| Compound | Symmetry | Case | Functional | Remark | Mean outward shift of the defect site's first shell of neighbours [Å] | Largest shift of a host atom [Å] |
|---|---|---|---|---|---|---|
| rhombohedral WMoSSe$_3$ | #160 | neutral V$_{\mathrm{W}}$ center, 24-atom cell | r²SCAN+D3(BJ) | - | -0.016 | 0.082 |
| CsNaC2 | Pbcm | neutral Na vacancy, 32-atom cell | r²SCAN | - | 0.200 | 0.326 |
| orthorhombic Ti$_5$Ge$_3$ | #69 | neutral V$_{\mathrm{Ge}}$ center (10-fold site), 32-atom cell | r²SCAN | - | 0.048 | 0.092 |
| InGa4P4Sb | Imm2 | neutral Ga vacancy (next to 3 P and 1 Sb), 30-atom cell | r²SCAN | - | -0.504 | 2.145 |
| tetragonal NpSbSe | #129 | neutral V$_{\mathrm{Sb}}$ center, 24-atom cell | PBEsol | - | -0.083 | 0.222 |
| cubic FeCo$_7$ | #225 | neutral Fe$_{\mathrm{Co}}$ center (next to 12 Co), 32-atom cell | r²SCAN | - | 0.017 | 0.017 |
| inverse spinel magnesium orthotitanate | #74 | neutral Mg$_{\mathrm{Ti}}$ center, 28-atom cell | PBEsol | - | 0.091 | 0.115 |
| hexagonal In$_3$As$_2$Sb | #186 | neutral As$_{\mathrm{Sb}}$ center, 36-atom cell | r²SCAN | - | -0.140 | 0.142 |
| TiWN2 | P3m1 | neutral Ti vacancy (site 2 of 2), 32-atom cell | r²SCAN | - | 0.043 | 0.317 |
| orthorhombic Sn$_2$Ge$_3$SiN$_8$ | #44 | neutral Si$_{\mathrm{Ge}}$ center (4-fold site), 28-atom cell | r²SCAN | - | -0.083 | 0.084 |
| PtPdAgGa | P4mm | neutral Ga vacancy, 32-atom cell | r²SCAN | - | -0.046 | 0.116 |
| Ca2MnSbO6 | C2/m | neutral Ca-on-Sb antisite, 40-atom cell | r²SCAN | not the ground state | 0.246 | 0.473 |
| monoclinic Cs$_2$ZrCl$_4$Br$_2$ | #12 | neutral V$_{\mathrm{Cs}}$ center, 36-atom cell | r²SCAN | - | 0.032 | 0.170 |
| orthorhombic NbTe$_5$ | #63 | neutral V$_{\mathrm{Te}}$ center (6-fold site), 36-atom cell | r²SCAN+D3(BJ) | - | -0.186 | 0.486 |
| monoclinic In$_2$Al$_5$P$_3$Sb$_4$ | #8 | neutral Al$_{\mathrm{P}}$ center (next to 1 Al and 3 In), 42-atom cell | r²SCAN | - | 0.069 | 0.146 |
| rhombohedral SrMg$_2$Zn$_2$In$_2$ | #166 | neutral V$_{\mathrm{Sr}}$ center, 49-atom cell | r²SCAN | - | -0.015 | 0.120 |
| monoclinic CuGaSn$_3$O$_8$ | #8 | neutral V$_{\mathrm{Sn}}$ center (site 1 of 2), 26-atom cell | r²SCAN | - | 0.162 | 0.748 |
| tetragonal Sr$_2$Mg$_4$Sn$_3$Bi | #115 | neutral V$_{\mathrm{Mg}}$ center (site 2 of 3), 30-atom cell | r²SCAN | - | -0.048 | 0.191 |
| tavorite-type LiNiSO$_4$F | - | neutral V$_{\mathrm{O}}$ center (site 1 of 4), 32-atom cell | r²SCAN | - | -0.042 | 1.044 |
| VCu5Al2 | Pmmm | neutral V vacancy, 32-atom cell | r²SCAN | - | -0.179 | 0.202 |
| K2NaRhH6 | P-3m1 | neutral H vacancy, 30-atom cell | r²SCAN | - | 0.014 | 0.068 |
| tetragonal WMo$_7$ | #123 | neutral V$_{\mathrm{Mo}}$ center (site 1 of 4), 32-atom cell | r²SCAN | - | -0.012 | 0.033 |
| rhombohedral AgTaO$_3$ (silver tantalate) | #167 | neutral V$_{\mathrm{Ag}}$ center, 40-atom cell | r²SCAN | - | 0.040 | 0.047 |
| rhombohedral Zr$_3$TaTe$_8$ | #166 | neutral V$_{\mathrm{Zr}}$ center, 24-atom cell | r²SCAN+D3(BJ) | - | -0.063 | 0.115 |